| Crystal | Symmetry | Case | Theory | Result |
|---|---|---|---|---|
| GaSe | - | isolated sheet, +0.8% biaxial strain in its plane | PET-MAD-S 1.6 (machine-learned potential) | total energy per atom referenced to zero strain 1.173 meV per atom; average in-plane stress (tensile positive) 0.750 N/m |
| PbSiBr6 | #5 | on the lattice of PbSiCl6 | B3PW91 | calculated Eg 2.8 eV |